Calculated properties

4-atom Mg cluster on H-passivated Si(111) with one H per surface Si atom (lowest-energy 2D structure, lying flat) was studied in r2SCAN+rVV10, where its r_min(Mg-Mg) within the cluster equals 3.09 Å, its d_min to surface H equals 2.51 Å, its total Bader charge of the cluster equals 0.62 e, its cluster-projected net spin moment, Hirshfeld scheme equals 0.0 μB and its cluster–substrate binding energy excluding the relaxation of the detached cluster (positive = bound) equals 0.81 eV.